First-principles data

Mn$_{2}$O$_{4}$SeSr$_{2}$ [Pnma] was studied in r2SCAN, where its electron effective mass m* equals 2.80 m₀.
Within r2SCAN, CaCuN [Cmcm] is found to have an electron effective mass m* of 0.57 m₀.
Within r2SCAN, GeNa$_{2}$O$_{6}$Os [P1] is found to have an electron effective mass m* of 4.40 m₀.
Within r2SCAN, Ag$_{4}$P$_{2}$S$_{7}$ [C2/c] is found to have an electron effective mass m* of 0.89 m₀.